Calculations on RuIrCo in No. 156 ((0001) biaxial strain, ε = -2.25%) with vdW-DF-C09 yield a magnetic moment per atom of 0.0 μB per atom.
Calculations on KMoAl₂F₆ in No. 225 (in the unit cell of KMoTl₂F₆) with DFT (PBE) yield a magnetic moment per atom of 0.3 μB per atom.
Calculations on HfTi₂VO₈ in No. 65 ((010) biaxial strain, ε = +1.6%) with DFT (PBE) yield a magnetic moment per atom of 0.1 μB per atom.
With r2SCAN+D3(BJ), we obtain for SrEuAl₈ in No. 65 a magnetic moment per atom of 0.7 μB per atom.
Calculations on Ni3Si in Pm-3m (on the lattice of Ni3Ge) with revTPSS yield a magnetic moment per atom of 0.0 μB per atom.
With DFT (PBEsol), we obtain for MgNi2O4 in Fd-3m (spins ferromagnetic) a magnetic moment per atom of 0.3 μB per atom.
Calculations on nickel (Ni) (moments aligned ferromagnetically) with DFT (PBE) yield a magnetic moment per atom of 0.6 μB per atom. Measurements on Ni (fcc, Fm-3m) find a saturation moment per atom of 0.6 μB.
Calculations on Cu2V2O7 in C2/m (+1.12% shear strain between [100] and [010]) with PBE+U yield a magnetic moment per atom of 0.0 μB per atom.